Q: What does r2SCAN + one-dimensional multiphonon theory with HSE06 coupling give for a tungsten–vacancy defect pair (W_Hf–V_O) in m-hafnium dioxide (O site type: 4 × Hf at mean 2.20 Å, spin polarization 1 μB at q = +1 and 2 μB at q = 0) (remark: other routes probably dominate; such values missed their lab check badly, and real capture can be far faster)?
A: The direct multiphonon electron capture cross-section at 300 K, charge state +1 is 1.3e-16 cm².

Task: estimate the r2SCAN + one-dimensional multiphonon theory with HSE06 coupling result for a gallium–vacancy defect pair (Ga_Zn–V_Zn) in IGZO (P2/m, monoclinic) (cation-ordered structure, total magnetic moment 1 μB for q = 0 and 0 μB for q = -1) (remark: one charge is never the lowest (negative U); from an extrapolated curve; near or past the s-wave limit, so it only shows fast capture; such values missed their lab check badly, and real capture can be far faster).
Answer: direct nonradiative multiphonon hole capture cross section at T = 300 K, initial charge state -1 7.3e-15 cm²